Calculated properties

crystal & space group & functional & calculated minimum direct band gap [eV] & bandgap calculated with spin–orbit coupling (SOC) [eV] & calculated direct band gap with SOC [eV] \\
\hline
rhombohedral Li$_2$YNpO$_6$ & R$\bar{3}$ & HSE06 & 3.16 & 2.81 & 2.84 \\